Calculated properties

According to ωB97M-V/SMD//B3LYP-D4, the first transition state in the aqueous cleavage of the Si-N bond of Si(OSiH3)(NH2)2-NHSiH3 (a cluster model of silicon oxynitride) by OH⁻ (3 further explicit waters, etchant at 1 mol/L, associative path; at this point: Si-O forms) has a Si-N Wiberg bond order (bond to the leaving group) of 0.75, an IAO-derived charge of the silicon center of 1.78 e, an IAO partial charge of the leaving nitrogen atom of -1.19 e and a Wiberg bond order (WBO) of the forming silicon–oxygen bond of 0.11. According to rev-vdW-DF2, one Pt-for-Si substitution 1.4 Å deep in NiSi2(111) with Si termination has a Pt height above the topmost atoms of the clean surface of -1.57 Å, a distance of Pt from the ideal lattice position of 0.13 Å, a closest platinum–silicon contact distance of 2.49 Å, a closest platinum–nickel contact distance of 2.53 Å, an atoms-in-molecules (AIM) charge of platinum of -0.99 e and a maximum host-atom displacement of 0.31 Å. At the r2SCAN+rVV10 level, the etch step (*O)3Si(OH) + HF(g) + H2O(g) → (*O)2SiF(OH) + *OH + H2O(g) (HF breaking the Si-O back bond, with H2O as the proton's relay) on amorphous SiO2 with 4.1 OH per nm² (at a site where one Si atom starts bonded to O at 1.59, O at 1.61, O at 1.64, O at 1.65 Å, 1.45 nm² cell) (remark: this method missed its lab check on barriers; one patch of a glass that a learned potential made; one site of one small amorphous model; the surface is metastable, as it has a lower form) shows an activation energy from the adsorbed state of 0.91 eV, an energy of the TS referenced to the separated reactants of -0.50 eV and an energy barrier of the back reaction from the adsorbed products of 1.42 eV. At the LAK on r2SCAN geometries level, an In atom (bonded to 6 O; 3.25 Å from the defect) at an O vacancy (charge 0; the missing O was bonded to 1 In and 2 Zn; nearest metals Zn at 1.4 Å, In at 1.7 Å, Zn at 1.8 Å, In at 3.2 Å and Zn at 3.5 Å) in amorphous InGaZnO4 quenched at 270 K/ps (remark: such values missed their lab check, which had only other elements; a learned potential made the glass; the structure isn't a minimum in HSE06) shows a ¹¹⁵In C_Q of 145 MHz. According to rev-vdW-DF2, the reaction dmap* + H2O* → Hdmap* + OH* on Cu(111) (Hdmap: 1-dimethylamino-2-propanol, dmap: 1-dimethylamino-2-propoxide) (remark: not checked against measurements) has a Δ_rE for separately adsorbed species of 0.30 eV. At the LDA on r2SCAN+rVV10 geometries level, an isolated slab with 3 metal-atom layers built from bulk P21/c Hf0.5Zr0.5O2 in the (111) orientation (alternating planes of hafnium and zirconium, lateral lattice allowed to relax, areas as originally cut, pristine surfaces) (remark: not checked against measurements) shows an E_surf (mean of both faces) of 1.41 J/m2, a relative energy with the bulk monoclinic (P21/c) phase set to zero of 720.4 meV per cation and a vacuum-level difference ΔE_vac between the two sides (absolute value) of 0.00 eV. At the CCSD(T)//ωB97X-D3(BJ) level, dissociative electron capture by gaseous AlCl2(NC4H8) to give AlCl(NC4H8) + Cl⁻ (ligand: pyrrolidino) (remark: not checked against measurements) shows a thermochemical threshold E_th(0 K) of 1.58 eV. According to r2SCAN on HSE06 geometries, a substitutional Te dopant (Te_Si) in c-Si (charge +1, spin 1/2, about Td symmetry, nucleus: Si with 4 Si at 2.35 to 2.36 Å, 3.87 Å from the atom with the most spin, mean of 12 alike) (remark: probably depends on the cell's size; sensitive to the k-mesh) has a spin density integrated over the atom's Voronoi cell of 0.009 electrons.